Computed values

Crystal & Space group & Case & Method & Density of states within about 0.2 eV of the Fermi energy [states/eV per atom] & Average Fermi velocity [10⁵ m/s] & E(ε) − E(0) [meV per atom] & σ (uniaxial, tension positive) [GPa] \\
\hline
Y$_2$ZnIn & P4/mmm & ε_[001] = -2.4%, uniaxial & HISS & 0.477 & 5.021 & 3.437 & -1.905 \\